Simulation summary

At the r²SCAN+rVV10 level, ZrTeS [No. 164] shows a magnetic moment per atom of 0.0 Bohr magnetons per atom.
According to DFT-r2SCAN, lithium aluminium hydride [No. 82] has a magnetic moment per atom of 0.0 Bohr magnetons per atom.
At the DFT-PBE level, potassium dichloroiodate [No. 166] shows a magnetic moment per atom of 0.0 Bohr magnetons per atom.
At the DFT-r2SCAN level, Sr2Cu2O5 (strontium copper oxide) [No. 55] shows a magnetic moment per atom of 0.0 Bohr magnetons per atom.